When monoclinic Hg2Zn2STe3 [Pm] is calculated with Stillinger-Weber (force field), the frequency of the lowest Γ-point optical mode (negative values denote imaginary frequencies) is 32.03 cm-1. When rhombohedral HfSeH2 [R3m] is calculated with PET-OMAD-S (machine-learned potential), the frequency of the lowest Γ-point optical mode (negative values denote imaginary frequencies) is 184.3 cm-1.